Simulation summary

| Crystal | Symmetry | expt. | Method | Remark | Result |
|---|---|---|---|---|---|
| HfZr2Se4 | C2/m | - | HSE | - | calculated bandgap 0.00 eV |
| Y₃RhPt₂In₂Sn | Amm2, No. 38 | - | r²SCAN | - | ρλ along the worst axis 28.0 ×10⁻¹⁶ Ω m² |
| SrAg2Zn | Pnma | - | r²SCAN | - | bare conduction-electron plasma energy E_p 4.28 eV; lowest principal unscreened plasma frequency 3.58 eV; position of the lowest plasmon resonance 8.61 eV; LSPR quality factor −ε′/ε″ (λ = 633 nm) 0.83; percentage of solar radiation absorbed by an opaque slab 29 %; light transmittance τ_v of a 10 nm layer 32 % |
| Y₅Ag₂Sb | I4/mcm, No. 140 | - | r²SCAN | - | σ_abs/V for a small spherical nanoparticle in water at λ = 400–700 nm 26 μm²/μm³; σ_abs/V for a small spherical nanoparticle in water at λ = 700–1350 nm 6.6 μm²/μm³ |
| Ag₂GaCrF₈ | Cmmm, No. 65 | - | r²SCAN+U | - | electron mass parallel to the a-axis 0.54 m₀; electron effective mass along c 0.64 m₀; b-axis electron effective mass 0.67 m₀ |
| HgSnBi₂ | R-3m, No. 166 | - | r²SCAN+rVV10 | metallic, and in good metals electrons carry most of the heat | K/μ 3.08; P-wave velocity V_P 2.76 km/s; shear sound velocity 1.31 km/s; average sound speed v_avg 1.48 km/s; Debye temperature θ_D 142 K; lower limit of lattice thermal conductivity 0.31 W m⁻¹ K⁻¹ |
| Mg₃In₅ | I4/mmm, No. 139 | - | r²SCAN | - | Im ε_inter at ħω = 0.5 eV 157; Im ε_inter at ħω = 0.75 eV 69; Im ε_inter at ħω = 1 eV 69; Im ε_inter at ħω = 1.25 eV 33; Im ε_inter at ħω = 1.5 eV 25; Im ε_inter at ħω = 2 eV 20 |
| BaCuTe2O7 | Ama2 | - | r²SCAN | - | Neel temperature 16 K; mean-field transition temperature T_MF 71 K; Curie-Weiss temperature θ_CW -76 K; spin wave (SW) bandwidth W_SW 38 meV; maximum magnon velocity v_max 31 km/s |
| In₆SnBi₄ | P-6m2, No. 187 | - | r²SCAN+rVV10 | - | mean Bader atomic volume of indium 26.5 Å³; mean Bader atomic volume of tin 28.6 Å³; mean Bader atomic volume of bismuth 33.7 Å³ |
| K2TiSi6O15 | Cc | K2TiSi6O15 (davanite, P-1): refractive index = 1.69 (at 589 nm, greatest principal value) | r²SCAN shifted to the HSE06 gap | - | long-wavelength refractive index 1.59; ion-clamped dielectric constant 2.54; refractive index at 589 nm 1.61; birefringence Δn at long wavelengths 0.015; 589 nm birefringence 0.016; Abbe number 49 |
| LaSc2Ag2Sn2 | R-3m | - | r²SCAN | - | plasma frequency ω_p 2.52 eV; v_F,rms 3.22 ×10⁵ m/s; product of electrical resistivity ρ and carrier mean free path λ 26.5 ×10⁻¹⁶ Ω m²; lowest plasma frequency ω_p 2.40 eV; max. plasma freq. 2.74 eV; ρλ product along the best axis 22.4 ×10⁻¹⁶ Ω m² |
| ScPdAl₃ | Pnma, No. 62 | - | r²SCAN | - | incompressibility 104 GPa |